Calculated properties

| crystal | space group | case | method | remark | result |
|---|---|---|---|---|---|
| MgHg2S3 | Cmc2_1 | - | HSE06 hybrid DFT | - | effective mass of electrons 0.17 m_e |
| V5Pd | Cmmm | 1.5 GPa | HSE06 hybrid DFT | without LO-TO splitting | maximum zone-center phonon frequency (no LO-TO splitting) 308 cm-1 |
| CuGePS | R3m | [1-100], [11-20] shear strain component = +2.25% | GGA-PBEsol | without LO-TO splitting | maximum zone-center phonon frequency (no LO-TO splitting) 397 cm-1 |
| HfZrSnS6 | Cm | under biaxial strain of -1% in the (001) plane | rVV10 | without LO-TO splitting | maximum zone-center phonon frequency (no LO-TO splitting) 325 cm-1 |